Hg3S2Se (P-4m2, tetragonal) by Stillinger-Weber (force field) -> single-crystal elastic constant C44 26.75 GPa, Poisson's ratio (Hill) 0.341, longitudinal wave speed cL in a polycrystal 3.406 km s⁻¹, vt (polycrystal) 1.673 km s⁻¹, θD from elastic constants 188.6 K